First-principles data

compound, system, method, nuclear quadrupole coupling constant (NQCC) of gallium-69 [MHz], integrated spin magnetization in the atom's Voronoi volume [electrons]
GaN (gallium nitride), "Fe(Ga)-Cd(Ga), charge -1, spin 5/2, about Cs symmetry, nucleus: Ga with 4 N at 1.94 to 1.95 Å, 3.17 Å from the atom with the most spin, mean of 2 alike, the lower in isotropic coupling's size of 2 such", DD-PBE0 on HSE06 geometries, 2.51, 0.008